formula	space group	case	method	remark	result
Lu-doped monoclinic ZrO2 (P21/c) with Lu on 6.25% of cation sites and charge-compensating vacancies on 1.56% of O sites	-	polar-phase (001) in-plane lattice, ε_∥ = 0%, this phase in its lowest-energy epitaxial orientation, single quasirandom Zr30Lu2O63 supercell	r²SCAN+rVV10	-	Born effective charge Z* of Lu (average) 3.83 e; Born effective charge Z* of Zr (average) 5.27 e; Born effective charge Z* of O (average) -2.63 e
gaseous Mn(CO)	-	name: carbonylmanganese	ωB97X-D3(BJ)	-	q_Hirshfeld(Mn) 0.01 e; total Hirshfeld charge of the carbon monoxide ligand -0.01 e; net Hirshfeld spin population at the Mn site 5.00; Hirshfeld ρ_s(CO ligand) 0.00
Mg substituting for Al at the 180° domain wall on (10-10) in wurtzite AlN	-	IDB* zigzag inversion boundary, net charge -1 on the defect, defect density on the wall 1 per 185 Å²	r²SCAN on r²SCAN+rVV10 geometries	not checked against measurements; uncorrected for its images' field, which can attract the wall	binding energy between defect and domain wall, E_b > 0 for attraction 0.079 eV; abs(ΔE) between the two domains 0.000 eV
4H-carborundum	P6_3mc, no. 186	Si-site B adjacent to a C-site vacancy (B_Si–V_C), 4H polytype, charge 0, spin 1/2, on the hexagonal site of C and the quasi-cubic site of Si, about Cs symmetry, nucleus: Si with 3 C at 1.88 Å, with the most spin	PBEsol on HSE06 geometries	the isotropic part lacks core polarization	isotropic ²⁹Si hyperfine parameter A_iso -313 MHz; anisotropic ²⁹Si hyperfine constant b (A∥ = a + 2b) -44.0 MHz
NbI5 + SiH2Cl2 → NbClI4 + SiH2ClI (gas-phase ligand exchange)	-	-	ωB97X-D3(BJ)	-	reaction entropy ΔS_r (298 K, 1 bar) 15.0 J/(mol K); ΣZPE(products) − ΣZPE(reactants) -0.4 kJ mol⁻¹
gaseous Ta(NtBu)F	-	name: (tert-butylimido)fluorotantalum	B2GP-PLYP-D3(BJ)//ωB97X-D3(BJ)	-	relative electronic energy of the triplet (singlet = 0) 0.29 eV
wet-etch step in which HF in water breaks the Ge-H bond of GeH3-H	-	1 M etchant, +3 explicit H2O, direct reaction, no adduct formed	ωB97M-V/C-PCM//B3LYP-D4	this method missed its lab check; ωB97M-V's barriers for Ge and SiGe are far above those from measured etch rates	Gibbs free energy barrier at 25 °C (largest rise from the reactants or any preceding minimum) 149.4 kJ mol⁻¹; log10 k (Eyring, per bond, k in s⁻¹, 25 °C, 1 M etchant) -13.4
Mn at the (11-21)[1-100] symmetric tilt grain boundary in hcp Ru	-	substituting for Ru, 1.19 solute atoms per nm²	PBEsol + Landauer transport	the same calculation in r2SCAN missed its lab check on pure metals' clean boundaries; the functionals differ widely on the added resistance; what a magnetic solute adds depends strongly on the functional; may not be converged	solute contribution to the specific grain boundary resistance 0.032 fΩ m²; specific resistance 0.430 fΩ m²; average reflection probability R 40.1 %; areal Landauer conductance 0.9343 ×10¹⁵ S/m²
substitutional W at the Si site 5.0 Å below the Ni/Si-terminated NiSi(010) surface	-	b < a < c setting	rev-vdW-DF2	-	height h of W above the top atoms of the bare surface -4.78 angstrom; Δr(W) relative to the lattice site 0.37 angstrom; distance from the tungsten atom to its nearest nickel neighbor 2.39 angstrom; distance from the tungsten atom to its nearest silicon neighbor 2.61 angstrom; QTAIM charge of W 0.70 e; maximum relaxation distance of any host atom 0.46 angstrom
Ga (single atom) / free-standing pristine 1L 1H-MoTe2	-	-	rev-vdW-DF2 on r²SCAN+rVV10 geometries	the same calculation in r2SCAN+rVV10 missed its lab check	depth of the deepest binding site below the free-atom energy (positive if bound) 1.24 eV; ΔE_TS for atom permeation, referenced to the gas-phase atom 1.00 eV
wurtzite AlN with Ca on 8.33% of the cation sites and Si on 8.33% of the cation sites	-	(0001) film at -2% biaxial strain, one quasi-random Al40Ca4Si4N48 cell	r²SCAN+rVV10	not checked against measurements	open-circuit LA velocity along c, v_L^D 10.89 km/s
aqueous half-reaction [Ru(NH3)5(H2O)]³⁺ + e⁻ ⇌ [Ru(NH3)5(H2O)]²⁺	-	-	PBE0-D3(BJ)/SMD//B3LYP-D4 with no outer waters and a literature proton hydration energy	the same calculation in ωB97M-V/SMD missed its lab check; the method's mean absolute error on like measurements is 0.38 V	standard redox potential (vs. SHE) 0.15 V
bare W(110) surface	-	reaction Zr(NMe2)4 → Zr(NMe2)3* + NMe2* (Zr(NMe2)4 = tetrakis(dimethylamido)zirconium), 1.13 nm² supercell	optB88-vdW//r²SCAN+rVV10	not checked against measurements	reaction energy from the separated reactants to the adsorbed products -3.77 eV
amorphous TiO2 film surface with an areal OH density of 4.1/nm²	-	reaction O-H* + Hf(NMe2)4 → O-Hf(NMe2)3* + HNMe2 (Hf(NMe2)4 = tetrakis(dimethylamido)hafnium) at a full inhibitor layer of pyridine (bound by pyridine + H* → C5H6N*; 1.4 per nm²), 1.46 nm² supercell	HSE06-D3(BJ)//r²SCAN+rVV10	not checked against measurements; from a constrained structure, not a true saddle; one patch of a glass that a learned potential made; the reference layer relaxed to a lower form	ΔE_TS (vs. separated reactants) -1.33 eV; E_TS − E_IS, with the adsorbed state as initial state (IS) 0.52 eV; E_TS(inhibited) − E_TS(uninhibited), each at its best site 1.00 eV
SiO2(101) surface (α-cristobalite) bearing 4.9 OH/nm² as single silanols	-	reaction O-SiH2(NHtBu)* → O-SiH2(NH2)* + Me2C=CH2 (alkene elimination; following O-H* + SiH2(NHtBu)2 → O-SiH2(NHtBu)* + tBuNH2; the grafted Si is bonded to one O of the surface), 1.63 nm² surface cell	HSE06-D3(BJ)//r²SCAN+rVV10	not checked against measurements	reaction energy to the separated products 0.94 eV; pre-desorption reaction energy (to adsorbed products) 0.61 eV; desorption energy E_des (gaseous product) 0.34 eV
bare Cu(111)	-	reaction RuCp2 → Ru(C5H5)* + C5H5* (RuCp2 = bis(cyclopentadienyl)ruthenium), 0.88 nm² cell	r²SCAN+rVV10	this method missed its lab check on barriers; the saddle may be that of another motion	E_TS − E_IS, with the adsorbed state as initial state (IS) 2.56 eV; ΔE_TS (vs. separated reactants) 1.75 eV